Within r2SCAN+rVV10, triclinic C$_{16}$H$_{16}$N$_2$O$_5$S [P$\bar{1}$, No. 2] is found to have a mean Bader charge (C) of 0.23 e, a mean Bader charge (H) of 0.15 e, a mean Bader charge (O) of -1.27 e, a mean Bader charge (N) of -1.41 e and a mean Bader charge (S) of 3.16 e.

Within r2SCAN, monoclinic CsHSeO$_4$ [P2$_1$/c, No. 14] is found to have a mean Bader charge (Cs) of 0.93 e, a mean Bader charge (H) of 0.65 e, a mean Bader charge (Se) of 2.93 e and a mean Bader charge (O) of -1.13 e.